Simulation summary

1. amorphous SiO2 surface with an OH density of 4.1 nm⁻², reaction O-H* + Mo(PhEt)2 → O-Mo(PhEt)(PhEt·H)* (Mo(PhEt)2 = bis(ethylbenzene)molybdenum) at a full inhibitor layer of acetic acid (bound by AcOH + OH* → C2H3O2* + H2O; 3.4 per nm²), 1.45 nm² slab cell, gas phase at 10 Pa: transition-state theory on rev-vdW-DF2//r2SCAN+rVV10 (remark: not checked against measurements; a spectator ligand has slipped on or left its metal; one patch of a glass that a learned potential made; the product can fall back, so it assumes a further step that takes 1 s; the slab has a lower form; with estimated vibrations) log10 of the net turnover frequency in s⁻¹ at 150 °C, neglecting competing reactions -34.1, log10 of the net turnover frequency in s⁻¹ at 250 °C, neglecting competing reactions -30.6, log10 of the net turnover frequency in s⁻¹ at 350 °C, neglecting competing reactions -28.2
2. bare Ru(0001), reaction Hf(NMe2)4 → Hf(NMe2)3* + NMe2* (Hf(NMe2)4 = tetrakis(dimethylamido)hafnium) at a full inhibitor layer of HCOOH (bound by HCOOH → CHO2* + ½ H2; 7.6 per nm²), less one molecule per cell,, 1.57 nm² cell, gas at 10 Pa: transition-state theory on optB88-vdW//r2SCAN+rVV10 (remark: not checked against measurements; the inhibitors move aside, over an unknown barrier; the product can fall back, so it assumes a further step that takes 1 s; with estimated vibrations) log10 of the net turnover frequency in s⁻¹ at 150 °C, neglecting competing reactions -10.0, log10 of the net turnover frequency in s⁻¹ at 250 °C, neglecting competing reactions -11.2, log10 of the net turnover frequency in s⁻¹ at 350 °C, neglecting competing reactions -12.6
3. bare Mo(110), reaction C6H13* + H2 → C6H14 + H* at a full inhibitor layer of hexanethiol (bound by HexSH → C6H13* + S* + ½ H2; 2.6 per nm²), 1.54 nm² cell, gas at 10 Pa: transition-state theory on optB88-vdW//r2SCAN+rVV10 (remark: r2SCAN+rVV10 missed its lab check on layers' densities and losses; the loss may only thin the layer) log10 of the net turnover frequency in s⁻¹ at 150 °C, neglecting competing reactions 0.1, log10 of the net turnover frequency in s⁻¹ at 250 °C, neglecting competing reactions 0.6, log10 of the net turnover frequency in s⁻¹ at 350 °C, neglecting competing reactions 0.9, log10 of the net turnover frequency in s⁻¹ at 450 °C, neglecting competing reactions 1.2
4. amorphous Al2O3 surface with an OH density of 7.2 nm⁻², reaction C5HF6O2* + H2 → Hhfac + H* at a full inhibitor layer of hexafluoroacetylacetone (enol) (bound by Hhfac + OH* → C5HO2F6* + H2O; 2.7 per nm²), 1.11 nm² slab cell, gas phase at 10 Pa: transition-state theory on r2SCAN+rVV10 (remark: this method missed its lab check on layers' densities and losses; one patch of a glass that a learned potential made; the loss may only thin the layer; the slab has a lower form) log10 of the net turnover frequency in s⁻¹ at 150 °C, neglecting competing reactions -20.1, log10 of the net turnover frequency in s⁻¹ at 250 °C, neglecting competing reactions -15.0, log10 of the net turnover frequency in s⁻¹ at 350 °C, neglecting competing reactions -11.9, log10 of the net turnover frequency in s⁻¹ at 450 °C, neglecting competing reactions -9.9
5. pristine TiN(100), reaction Mo(NtBu)2(NMe2)2 → Mo(NtBu)2(NMe2)* + NMe2* (Mo(NtBu)2(NMe2)2 = bis(tert-butylimido)bis(dimethylamido)molybdenum) at a full inhibitor layer of bis(dimethylamino)dimethylsilane (bound by SiMe2(NMe2)2 → SiC4H12N* + C2H6N*; 1.1 per nm²), less one molecule per cell,, 1.78 nm² slab cell, gas phase at 10 Pa: transition-state theory on r2SCAN+rVV10 (remark: not checked against measurements; an unconfirmed saddle; with estimated vibrations) log10 of the net turnover frequency in s⁻¹ at 150 °C, neglecting competing reactions -7.7, log10 of the net turnover frequency in s⁻¹ at 250 °C, neglecting competing reactions -3.7, log10 of the net turnover frequency in s⁻¹ at 350 °C, neglecting competing reactions -1.0
6. non-crystalline Si3N4 with 4.3 surface NH2 and 4.3 surface NH per square nanometer, reaction N-H* + HfCp2Cl2 → N-Hf(C5H5)2Cl* + HCl (HfCp2Cl2 = dichlorobis(cyclopentadienyl)hafnium) at a full inhibitor layer of acetylacetone (enol) (bound by Hacac + NH2* → C5H7O2* + NH3; 3.4 per nm²), 1.16 nm² slab cell, gas phase at 10 Pa: transition-state theory on HSE06-D3(BJ)//r2SCAN+rVV10 (remark: not checked against measurements; from a constrained structure, not a true saddle; its edge-sharing tetrahedra may be unusually reactive; one patch of a glass that a learned potential made; the final products' energy is unknown; the slab has a lower form; with estimated vibrations) log10 of the net turnover frequency in s⁻¹ at 150 °C, neglecting competing reactions -101.9, log10 of the net turnover frequency in s⁻¹ at 250 °C, neglecting competing reactions -82.9, log10 of the net turnover frequency in s⁻¹ at 350 °C, neglecting competing reactions -70.0
7. amorphous HfO2 surface with an OH density of 6.7 nm⁻², reaction O-H* + SiMe3(OMe) → O-SiMe3* + MeOH (SiMe3(OMe) = methoxytrimethylsilane), 1.19 nm² slab cell, gas phase at 10 Pa: transition-state theory on optB88-vdW//r2SCAN+rVV10 (remark: r2SCAN+rVV10 missed its lab check on sticking probabilities; one patch of a glass that a learned potential made) log10 of the net turnover frequency in s⁻¹ at 150 °C, neglecting competing reactions -1.8, log10 of the net turnover frequency in s⁻¹ at 250 °C, neglecting competing reactions -1.8, log10 of the net turnover frequency in s⁻¹ at 350 °C, neglecting competing reactions -2.0, log10 of the net turnover frequency in s⁻¹ at 450 °C, neglecting competing reactions -2.1
8. bare Cu(111), reaction Hf(OtBu)4 → C16H35HfO4* + H* (by C-H scission; Hf(OtBu)4 = tetrakis(tert-butoxo)hafnium) at a full inhibitor layer of 3-hexyne (bound by hexyne → C6H9* + ½ H2; 2.7 per nm²), 1.48 nm² cell, gas at 10 Pa: transition-state theory on optB88-vdW//r2SCAN+rVV10 (remark: not checked against measurements; assumes that the H is carried off; the inhibitors move aside, over an unknown barrier; with estimated vibrations) log10 of the net turnover frequency in s⁻¹ at 150 °C, neglecting competing reactions -18.9, log10 of the net turnover frequency in s⁻¹ at 250 °C, neglecting competing reactions -16.3, log10 of the net turnover frequency in s⁻¹ at 350 °C, neglecting competing reactions -14.6
9. hydroxylated monoclinic ZrO2(-111) facet bearing 4.5 bridging OH groups per square nanometer, reaction Mo(MeCp)(CO)2(NO) → Mo(MeCp)(CO)(NO)* + CO (Mo(MeCp)(CO)2(NO) = dicarbonyl(methylcyclopentadienyl)(nitrosyl)molybdenum), 1.33 nm² slab cell, gas phase at 10 Pa: transition-state theory on HSE06-D3(BJ)//r2SCAN+rVV10 (remark: r2SCAN+rVV10 missed its lab check on sticking probabilities; a lower path may exist) log10 of the net turnover frequency in s⁻¹ at 150 °C, neglecting competing reactions -0.1, log10 of the net turnover frequency in s⁻¹ at 250 °C, neglecting competing reactions -0.4, log10 of the net turnover frequency in s⁻¹ at 350 °C, neglecting competing reactions -0.7, log10 of the net turnover frequency in s⁻¹ at 450 °C, neglecting competing reactions -0.8
10. clean (110) facet of W, reaction Ru(tmm)(CO)3 → C7H5O3Ru* + H* (by C-H scission; Ru(tmm)(CO)3 = tricarbonyl(trimethylenemethane)ruthenium) at a full inhibitor layer of ethanol (bound by EtOH → C2H5O* + ½ H2; 6.7 per nm²), less one molecule per cell,, 1.48 nm² slab cell, gas phase at 10 Pa: transition-state theory on rev-vdW-DF2//r2SCAN+rVV10 (remark: not checked against measurements; assumes that the H is carried off; other bonds change too; the inhibitors move aside, over an unknown barrier; the reference layer relaxed to a lower form; with estimated vibrations) log10 of the net turnover frequency in s⁻¹ at 150 °C, neglecting competing reactions -8.3, log10 of the net turnover frequency in s⁻¹ at 250 °C, neglecting competing reactions -7.4, log10 of the net turnover frequency in s⁻¹ at 350 °C, neglecting competing reactions -6.7